DFT results

crystal; space group; system; method; calculated E_gap [eV]; lab value
W3TiV2C6; P3m1; -; HSE06; 0.00; -
GeTa2C2Sn; I-4m2; -; PBEsol; 0.00; -
MgRuAl; Pmmm; -; optB86b-vdW; 0.00; -
V2TaSn; Cmcm; (001)-plane biaxial strain: -0.75%; HSE06; 0.00; -
Mg2ZnAs2; P3m1; ε_biax = -2.25% in the (0001) plane, all other strains zero; HSE06; 1.25; -
Al2BNP2; Cm; at the lattice parameters of Ga2BNP2; PBEsol; 0.26; -
Zn2SeTe; P-4m2; +0.5% uniaxial strain along [001]; PBEsol; 0.89; unstrained ZnSe0.5Te0.5 (alloy, F-43m): band gap = 2.12 eV
inverse perovskite Ca3SnO; -; -; r2SCAN0; 1.23; -
WTiN; P2/m; -; HSE06; 0.00; -
ordered HfGa0.5Al1.5; R-3m; -; HISS; 0.00; -
Mg2Cd4SeSTe4; Cm; -; HSE06; 1.63; -
SnSi6C; Pm; (100)-plane biaxial strain: -0.75%; HISS; 0.00; -
CsHPo; Amm2; -; r2SCAN+SOC; 0.00; -
V3IrGeSi3; R3; on the lattice of Co3IrGeSi3; r2SCAN+rVV10; 0.00; -
MoPt2Se4Te2; P-3m1; -; HSE06; 0.00; -
WTa2S5Te; Cm; -; r²SCAN; 0.00; -
ordered Rb0.5Na0.5ZnAs; P-3m1; -; HSE06; 1.08; -
Cr2NiPtN; P4/mmm; -; LDA; 0.00; -
Mg3CdTeS3; R3m; +0.5% uniaxial strain along [11-20]; LDA; 1.43; -
diamond (C); -; -; HSE06; 5.34; band gap = 5.3 eV (diamond, 0 K)
CdSiF6; R-3; -; HLE16; 7.24; -
ordered Sc2S2Te0.5Se0.5; Imm2; -; PBEsol; 1.43; -
Hf2TiSiC4; P3m1; under an applied pressure of 8 GPa; HSE06; 1.54; -
Pb3S2Se; I4/mmm; -; HSE06; 0.82; -
Cd5ZnSe3STe2; Cm; -; HSE06; 1.30; -
Cd3Zn3SeTe5; P3m1; +3% uniaxial strain along [0001]; HSE06; 1.03; -
Cu3Au-type MnNi3; -; ε_biax = +1.6% in the (001) plane, all other strains zero; HSE12s; 0.00; unstrained MnNi3 (ordered fcc, Pm-3m): band gap = 0 eV (metallic, no gap)
Hf3PtS3Se5; P3m1; (0001)-plane biaxial strain: -2%; HISS+SOC; 0.47; -
NaZnP; P63/mmc; -; HSE06; 2.00; -
FePtNi10; C2/m; -; HSE12; 0.00; -
ordered Ti0.5Hf0.5S2; P-6m2; -; HSE06+D3(BJ); 0.30; -
ordered Ca2PI0.5Br0.5; P2/m; -; LC-ωPBE; 6.97; -